DFT-HSE06 run on Sc₄SiAsS₂ [P2/m], neutral V_As, 32-atom cell finished: density of states within about 0.4 eV of the Fermi level = 0.262 states/eV per atom
DFT-r2SCAN run on Nb8RuAl3C4 [Imm2] finished: density of states within about 0.4 eV of the Fermi level = 0.389 states/eV per atom
r²SCAN+SOC run on AlNi₄Y₂Si₃ [P-4m2] finished: density of states within about 0.4 eV of the Fermi level = 0.563 states/eV per atom
mBEEF run on Sc₃SbSe₂ [C2/c] (remark: doubtful: the cell isn't fully relaxed) finished: density of states within about 0.4 eV of the Fermi level = 0.564 states/eV per atom